[r2SCAN+rVV10] LaNpO₂I₂ [P4mm, no. 99]: V/N = 25.5 Å³ per atom
[r2SCAN+rVV10] Ba₂IrSnN [P4/mmm, no. 123]: V/N = 27.0 Å³ per atom